Simulation summary

formula, case, method, remark, result
amorphous Si3N4 with 4.3 NH2 and 4.3 NH per 100 Å² of surface, "RuO4 adsorbed on a full inhibitor layer of pivalic acid (bound by tBuCOOH + NH2* → C5H9O2* + NH3; 3.4 per nm²), supercell area of 1.16 nm²", r2SCAN+rVV10, not checked against measurements; its electronic state is in doubt; one patch of a glass that a learned potential made; the slab has a lower form, molecular adsorption energy (negative if bound) -0.35 eV
4H-SiC, "substitutional chromium impurity at the carbon site, at the 2a Wyckoff position with 4 Si nearest neighbours, average distance 1.89 Å", HSE06, a charge may not be stable; this method missed its lab check, most positive thermodynamically stable charge state 3 e
gas-phase reaction WOF⁻ → WF + O⁻, -, ωB97M-V//ωB97X-D3(BJ), not checked against measurements; a ground state's spin is unsure, D(0 K) 8.09 eV
gas-phase dissociative electron attachment e⁻ + Ta(OEt) → Ta⁻ + OEt, -, r2SCAN-D4//ωB97X-D3(BJ), not checked against measurements; an atom's spin-orbit lowering may be too small; a structure keeps a stray imaginary mode, thermochemical threshold at 0 K 4.06 eV